First-principles data

| compound | case | method | remark | energy relative to the wurtzite phase [meV per formula unit] |
|---|---|---|---|---|
| rock salt AlN with Be on 8.33% of the cation sites and Ti on 8.33% of the cation sites | stress-free, one quasi-random Al40Be4Ti4N48 cell | PBEsol | the same calculation in r2SCAN+rVV10 missed its lab check | 164.3 |
| NaCl-type Zn<sub>0.67</sub>Mg<sub>0.33</sub>O with Sc on 4.17% of cation sites, compensated by 2.08% cation-site vacancies | stress-free, one quasi-random Zn29Mg16Sc2O48 cell | r²SCAN | the same calculation in r2SCAN+rVV10 missed its lab check | 18.4 |